intermetallic SrPtGa3 in I4mm, #107, (100) surface, d_slab = 6.5 Å; DFT-HSE06 (remark: doubtful: it includes the strain energy of another functional's geometry); specific surface energy: 0.9 J m⁻²
iron rhodium sulfide (FeRhS4) in P21/c, #14, (010) surface, d_slab = 5.5 Å; PET-OMat-S (machine-learned potential); specific surface energy: 0.6 J m⁻²
sodium silver chloride (NaAg2Cl3) in I4/mmm, #139, (100) surface, d_slab = 5.8 Å; AM05 (remark: doubtful: it includes the strain energy of another functional's geometry); specific surface energy: 0.4 J m⁻²
intermetallic Hf2Zn2Ga in P4/mbm, #127, (100) surface, d_slab = 6.4 Å; DFT-r2SCAN; specific surface energy: 1.8 J m⁻²
intermetallic Y2Cu6Al in P-3m1, #164, (10-10) surface, d_slab = 13.9 Å; DFT-PBEsol; specific surface energy: 1.4 J m⁻²
intermetallic Y3Co in Pnma, #62, (100) surface, d_slab = 6.9 Å; MACE-MPA-0 (machine-learned potential); specific surface energy: 0.9 J m⁻²
intermetallic MgYSc in P4/nmm, #129, (100) surface, d_slab = 8.4 Å; DFT-r2SCAN; specific surface energy: 1.1 J m⁻²
intermetallic Au2Ag8Zn in C2/m, #12, (110) surface, d_slab = 7.8 Å; DFT-HSE06 (remark: doubtful: it includes the strain energy of another functional's geometry); specific surface energy: 0.9 J m⁻²
titanium platinum nickel germanide (Ti3Pt2NiGe3) in P3m1, #156, (11-20) surface, d_slab = 4.1 Å; PET-OMat-S (machine-learned potential); specific surface energy: 1.7 J m⁻²
full-Heusler SnPd2Sc, (110) surface, d_slab = 4.6 Å; r²SCAN+SOC; specific surface energy: 1.2 J m⁻²
intermetallic Pt4AuCu in P4/mmm, #123, (110) surface, d_slab = 7.8 Å; DFT-r2SCAN; specific surface energy: 1.8 J m⁻²
lutetium bismuth oxide (LuBiO3) in Pnma, #62, (100) surface, d_slab = 12.2 Å; DFT-PBEsol; specific surface energy: 0.9 J m⁻²
KNbO3 in R-3, (10-11) surface, 9.1 Å film; MS2 (remark: doubtful: it includes the strain energy of another functional's geometry); specific surface energy: 0.5 J m⁻²
Ta3W3Mo in R3m, (11-20) surface, 9.0 Å film; DFT-r2SCAN; specific surface energy: 3.0 J m⁻²
Na2ZnPH in P21/m, (010) surface, 9.9 Å film; DFT-PBEsol; specific surface energy: 0.6 J m⁻²
lanthanum copper oxide (La4Cu2O) in I4/mmm, #139, (100) surface, d_slab = 12.3 Å; r²SCAN+rVV10; specific surface energy: 1.0 J m⁻²